{"compound": "unimolecular gas-phase decomposition of In(NCO)2 to In(NCO) + NCO", "method": "CCSD(T)//ωB97X-D3(BJ)", "remark": "not checked against measurements", "bond dissociation energy at 0 K [eV]": 1.68}
{"compound": "cleavage of the SbCl–Br bond in gas-phase SbClBr", "method": "B2GP-PLYP-D3(BJ)//ωB97X-D3(BJ)", "remark": "not checked against measurements", "bond dissociation energy at 0 K [eV]": 2.68}